Simulation summary

## HfScBa2Se6 (No. 225)
r2SCAN+rVV10 results
N_5d(EF) of Ba in states/(eV·Ba atom): 0.076
N_3d(EF) of Sc in states/(eV·Sc atom): 0.009
N_5d(EF) of Hf in states/(eV·Hf atom): 0.010
N_4p(EF) of Se in states/(eV·Se atom): 0.56

## Sr3Mg7Sn4 (C2/m)
r²SCAN results
N_4d(EF) of Sr in states/(eV·Sr atom): 0.38
N_5s(EF) of Sn in states/(eV·Sn atom): 0.026
N_5p(EF) of Sn in states/(eV·Sn atom): 0.40

## MnPb2LiO6 (No. 146)
r²SCAN results
N_6s(EF) of Pb in states/(eV·Pb atom): 0.14
N_6p(EF) of Pb in states/(eV·Pb atom): 0.016
N_3d(EF) of Mn in states/(eV·Mn atom): 0.093
N_2p(EF) of O in states/(eV·O atom): 0.095

## Pt9FeZr2 (No. 123)
r²SCAN results
N_4d(EF) of Zr in states/(eV·Zr atom): 0.077
N_3d(EF) of Fe in states/(eV·Fe atom): 0.29
N_5d(EF) of Pt in states/(eV·Pt atom): 0.38

## CeIrSn (P-62m)
r²SCAN results
N_5d(EF) of Ce in states/(eV·Ce atom): 0.24
N_4f(EF) of Ce in states/(eV·Ce atom): 1.75
N_5d(EF) of Ir in states/(eV·Ir atom): 0.11
N_5s(EF) of Sn in states/(eV·Sn atom): 0.006
N_5p(EF) of Sn in states/(eV·Sn atom): 0.10

## Zn3NiLa2Ge4 (No. 115)
r²SCAN results
N_5d(EF) of La in states/(eV·La atom): 0.35
N_4f(EF) of La in states/(eV·La atom): 0.10
N_3d(EF) of Ni in states/(eV·Ni atom): 0.58
N_3d(EF) of Zn in states/(eV·Zn atom): 0.014
N_4s(EF) of Ge in states/(eV·Ge atom): 0.042
N_4p(EF) of Ge in states/(eV·Ge atom): 0.32

## CaPdGa2Ge (Imm2)
r²SCAN results
N_3d(EF) of Ca in states/(eV·Ca atom): 0.25
N_4d(EF) of Pd in states/(eV·Pd atom): 0.25
N_4s(EF) of Ga in states/(eV·Ga atom): 0.031
N_4p(EF) of Ga in states/(eV·Ga atom): 0.24
N_4s(EF) of Ge in states/(eV·Ge atom): 0.029
N_4p(EF) of Ge in states/(eV·Ge atom): 0.32

## RhSb (No. 194)
r²SCAN results
N_4d(EF) of Rh in states/(eV·Rh atom): 0.45
N_5s(EF) of Sb in states/(eV·Sb atom): 0.045
N_5p(EF) of Sb in states/(eV·Sb atom): 0.33

## SrC18 (No. 189)
r2SCAN+rVV10 results
N_4d(EF) of Sr in states/(eV·Sr atom): 0.56
N_2p(EF) of C in states/(eV·C atom): 0.086

## NbInTe2 (No. 187)
r2SCAN+rVV10 results
N_5s(EF) of In in states/(eV·In atom): 0.14
N_5p(EF) of In in states/(eV·In atom): 0.31
N_4d(EF) of Nb in states/(eV·Nb atom): 1.01
N_5s(EF) of Te in states/(eV·Te atom): 0.012
N_5p(EF) of Te in states/(eV·Te atom): 0.19

## Ti4PS5 (No. 12)
r²SCAN results
N_3d(EF) of Ti in states/(eV·Ti atom): 1.07
N_3p(EF) of P in states/(eV·P atom): 0.062
N_3p(EF) of S in states/(eV·S atom): 0.15

## InCo5Y5 (No. 63)
r²SCAN results
N_4d(EF) of Y in states/(eV·Y atom): 0.44
N_3d(EF) of Co in states/(eV·Co atom): 0.49
N_5s(EF) of In in states/(eV·In atom): 0.021
N_5p(EF) of In in states/(eV·In atom): 0.47

## Pu4Sb2AsN2 (C2/m)
r²SCAN results
N_6d(EF) of Pu in states/(eV·Pu atom): 0.16
N_5f(EF) of Pu in states/(eV·Pu atom): 1.07
N_5s(EF) of Sb in states/(eV·Sb atom): 0.009
N_5p(EF) of Sb in states/(eV·Sb atom): 0.21
N_4s(EF) of As in states/(eV·As atom): 0.005
N_4p(EF) of As in states/(eV·As atom): 0.21

## IrSr6Sb2 (No. 189)
r2SCAN+rVV10 results
N_4d(EF) of Sr in states/(eV·Sr atom): 0.34
N_5d(EF) of Ir in states/(eV·Ir atom): 0.098
N_5s(EF) of Sb in states/(eV·Sb atom): 0.013
N_5p(EF) of Sb in states/(eV·Sb atom): 0.10

## Sc3Pt12Al (P4/mmm)
r²SCAN results
N_3d(EF) of Sc in states/(eV·Sc atom): 0.16
N_5d(EF) of Pt in states/(eV·Pt atom): 0.76
N_3p(EF) of Al in states/(eV·Al atom): 0.087

## AlAu3Ba (No. 71)
r²SCAN results
N_5d(EF) of Ba in states/(eV·Ba atom): 0.56
N_5d(EF) of Au in states/(eV·Au atom): 0.059
N_3p(EF) of Al in states/(eV·Al atom): 0.44